At the PET-OMat-S (machine-learned potential) level, ordered AlP$_{0.75}$As$_{0.25}$ (Amm2) (remark: without LO-TO splitting) shows a highest-frequency Γ mode without LO–TO splitting of 418 1/cm.